Simulation summary

LiFeTi2O6 (R3) by WC (remark: not the ground state) => calculated VBM–CBM gap 0.77 eV
La2Co3PtAs4 (P-4m2) by PBEsol => electronic DOS in a window of about ±0.4 eV centered on the Fermi energy 0.549 states/eV per atom, spin polarisation in the vicinity of the Fermi level -6.07 %, highest spin moment of any atom 1.108 μ_B
WSi7C8 (Pm), boron on the carbon site (BC) (site 2 of 8), site fraction 1/16 by OFR2 (remark: doubtful: it includes the strain energy of another functional's geometry) => energy of substitution 1.08 eV
AuAg14Zn (Amm2), neutral Zn-on-Ag antisite (site 1 of 7), 32-atom cell, from the pure elements by r2SCAN => defect formation enthalpy ΔHf -0.04 eV
ordered Hf0.5Zr0.5V2 (F-43m), neutral missing vanadium atom (Va_V), 24-atom supercell, elemental reference states by LDA (remark: doubtful: it includes the strain energy of another functional's geometry) => defect formation enthalpy ΔHf 2.41 eV
Ba3MgAg2 (P4/mmm), (110) facet, 5.7 Å thick film by r2SCAN => mean nearest-neighbour distance 3.298 Å, film thickness (nucleus to nucleus) 3.353 Å, separation of the closest pair of atoms 3.264 Å
In5AlP6 (C2), neutral missing indium atom (VIn) (site 2 of 3), 36-atom supercell, elemental reference states by PET-OMat-S (machine-learned potential) => defect formation enthalpy ΔHf 4.16 eV
Ba5Ga5Sn (P-6m2), aluminum on the tin site (AlSn), site fraction 1/4 by PBEsol => energy of substitution 1.82 eV
Au2Cu2SnBi (I4mm), Zn substituting for Au (next to 1 Au, 4 Bi, 4 Cu and 1 Sn), 1 in 10 by HSE06 => energy of substitution 0.19 eV
Nb2Mo3Si10 (Fmmm) by HSE03 => calculated VBM–CBM gap 0.00 eV
VPd14Ga (P4/mmm), neutral missing palladium atom (Va_Pd) (site 3 of 5), 32-atom supercell, elemental reference states by MACE-MPA-0 (machine-learned potential) => defect formation enthalpy ΔHf 1.39 eV
ZnGeO3 (Pnma), Si substituting for Ge, 1 in 8 by r²SCAN+D3(BJ)-ATM => energy of substitution -2.82 eV
Ta5WC6 (C2/m), neutral missing tantalum atom (VTa) (site 3 of 3), 36-atom supercell, elemental reference states by MS1 (remark: doubtful: it includes the strain energy of another functional's geometry) => defect formation enthalpy ΔHf 2.91 eV
NiCuTe (P4/nmm), (001) facet, 11.5 Å thick film by r²SCAN+rVV10 => electronic DOS in a window of about ±0.2 eV centered on the Fermi energy 0.595 states/eV per atom
Na2YScSe4 (P2/m), S substituting for Se (next to 3 Na, 2 Sc and 1 Y), 4.17% S by HSE06 => lattice parameter a 6.965 Å, b-axis lattice constant 4.020 Å, c-axis lattice parameter 7.308 Å, doped-site bond distance d_avg, averaged over the 6 nearest neighbours 2.859 Å, atomic volume change ΔΩ/Ω0 -0.492 %
CoPt2Al4 (R-3m), (0001) surface, 13.5 Å film by r²SCAN+SOC (remark: doubtful: the average over energy may be far from the value at the Fermi level itself, and can even change the other way) => electronic DOS in a window of about ±0.2 eV centered on the Fermi energy 0.154 states/eV per atom
Hf2WTiC4 (R3m), O substituting for C (next to 3 Hf and 3 W), 1 in 16 by r²SCAN+D3(BJ) => electronic DOS in a window of about ±0.4 eV centered on the Fermi energy 0.194 states/eV per atom
ZrCo3Si2 (P6/mmm), Ge substituting for Si, 1 in 12 by r2SCAN => lattice parameter a 4.973 Å, c-axis lattice parameter 3.544 Å, doped-site bond distance d_avg, averaged over the 6 nearest neighbours 2.319 Å, atomic volume change ΔΩ/Ω0 0.620 %
AuSb4Te7 (P-3m1), bismuth on the antimony site (BiSb) (site 2 of 2), site fraction 1/12 by rVV10 => energy of substitution -0.24 eV
Hf3SnO8 (C2/m), neutral missing oxygen atom (VO) (site 2 of 3), 36-atom supercell, elemental reference states by SevenNet-0 (machine-learned potential) => defect formation enthalpy ΔHf 4.66 eV
Y3Cu2 (Cmmm), (100) surface, 8.9 Å film by r2SCAN => electronic DOS in a window of about ±0.2 eV centered on the Fermi energy 1.137 states/eV per atom
MgZn2SSe2 (P3m1), (11-20) surface, 8.0 Å film by HSE06 => CBM depth below vacuum 3.28 eV
Ir5RhAl6 (Cmmm), (010) facet, 12.7 Å thick film by r²SCAN+SOC => electronic DOS in a window of about ±0.2 eV centered on the Fermi energy 0.300 states/eV per atom
Zr2TiAu (P4/mmm), (110) facet, 6.6 Å thick film by BEEF-vdW => calculated VBM–CBM gap 0.00 eV
La2NiCuGe4 (C2), silicon on the germanium site (SiGe) (site 2 of 4), site fraction 1/16 by PBEsol => electronic DOS in a window of about ±0.4 eV centered on the Fermi energy 0.357 states/eV per atom
MoPt8 (I4/mmm) by r2SCAN => lattice parameter a 8.389 Å, c-axis lattice parameter 3.912 Å, density 19.98 g/cm³, mean nearest-neighbour distance 2.733 Å, separation of the closest pair of atoms 2.705 Å
ScGaO3 (R3), neutral Ga-on-Sc antisite (site 1 of 2), 40-atom cell by HSE06 => calculated width of the largest electronic gap close to EF 5.603 eV, calculated highest occupied to lowest unoccupied eigenvalue gap 5.603 eV
Nb4Ru8Li3In (Pm-3m) by r2SCAN => density 9.350 g/cm³, mean nearest-neighbour distance 2.640 Å, lattice parameter a 6.159 Å, average distance d_avg from Li to the 8 nearest atoms 2.650 Å, average distance d_avg from In to the 8 nearest atoms 2.721 Å
wurtzite InSb by r2SCAN => calculated highest occupied to lowest unoccupied eigenvalue gap 0.049 eV
Co4Ni3Ag (P-4m2), Au substituting for Co (site 3 of 3), 1 in 16 by r2SCAN => electronic DOS in a window of about ±0.4 eV centered on the Fermi energy 0.893 states/eV per atom, spin polarisation in the vicinity of the Fermi level -68.92 %, total spin moment ms of the cell 35.45 μ_B, highest spin moment of any atom 2.009 μ_B
Co5Ga6 (Immm), (001) facet, 6.0 Å thick film by r2SCAN => surface energy 1.59 J/m2
ScHf2NiCu2Al3 (Amm2) by PBEsol => electronic DOS in a window of about ±0.4 eV centered on the Fermi energy 0.610 states/eV per atom